{"formula": "double perovskite Sr2NiIrO6", "sg": "P2_1/c", "xc": "r2SCAN+U shifted to the HSE06 gap", "refractive index at 589 nm (nearly perpendicular to the bc plane)": 3.08, "refractive index at 589 nm (at 7° from c)": 3.19, "refractive index at 589 nm (along b)": 3.34}
{"formula": "YTeCl", "sg": "Pmmn", "xc": "r2SCAN+rVV10 shifted to the HSE06 gap", "refractive index at 589 nm (along a)": 2.53, "refractive index at 589 nm (along b)": 2.89, "refractive index at 589 nm (along c)": 2.30}
{"formula": "Cs4Pm3HoS8", "sg": "R-3m", "xc": "r2SCAN+rVV10 shifted to the HSE06 gap", "refractive index at 589 nm (across c)": 2.32, "refractive index at 589 nm (along c)": 2.23}
{"formula": "beta-B2O3", "sg": "Cmc21", "xc": "r2SCAN shifted to the HSE06 gap", "refractive index at 589 nm (along a)": 1.68, "refractive index at 589 nm (along b)": 1.66, "refractive index at 589 nm (along c)": 1.67, "experimental value": "B2O3 (phase not stated): refractive index = 1.648 (at 589 nm, in the basal plane), refractive index = 1.615 (at 589 nm, along c)"}